Calculated properties

At the ωB97M-V/SMD//B3LYP-D4 level, the intermediate in the aqueous cleavage of the Si-Si bond of SiF2-Si on an edge of a ten-atom cage cut from silicon and capped with H, as on a (100) face (a cluster model of silicon) by water (helped by H3PO4) (3 further explicit waters, etchant at 1 mol/L, associative path; at this point: adduct) shows a Si–Si(leaving group) Wiberg bond index of 0.90, an IAO net charge q(Si) of the central atom of 1.20 e, a leaving-silicon IAO charge of -0.02 e and a WBI of the newly formed Si–O bond of 0.67.
At the ωB97M-V/SMD//B3LYP-D4 level, the second transition state for aqueous HF₂⁻ cleaving the Si-Si bond of the Si model cluster Si(SiH₃)(OH)₂-SiH₃ (no further explicit waters, etchant at 1 mol/L, associative path; at this point: Si-Si breaks and 2 H transfers) shows a Si–Si(leaving group) Wiberg bond index of 0.12, an IAO net charge q(Si) of the central atom of 1.56 e and a leaving-silicon IAO charge of -0.29 e.
According to ωB97M-V/SMD//B3LYP-D4, the first transition state in the aqueous oxidation of the Si-Si bond of SiF3-SiH3 (a cluster model of silicon) by H2O2 with NH3 (3 further explicit waters, etchant at 1 mol/L, its parts already together, multistep oxidation; at this point: Si-O forms) has a Si–Si(leaving group) Wiberg bond index of 0.92, an IAO net charge q(Si) of the central atom of 1.65 e, a leaving-silicon IAO charge of 0.33 e and a bond order (Wiberg) of the nascent Si–O bond of 0.21.
According to ωB97M-V/SMD//B3LYP-D4, the first transition state of silicon wet etching by F⁻, modelled as aqueous cleavage of the Si-Si bond of the cluster Si(OH)₃-SiH₂SiH₃ (3 further explicit waters, etchant at 1 mol/L, associative path; at this point: Si-F forms) has a Si–Si(leaving group) Wiberg bond index of 0.86, an IAO net charge q(Si) of the central atom of 1.56 e, a leaving-silicon IAO charge of 0.10 e and a bond order (Wiberg) of the nascent Si–F bond of 0.21.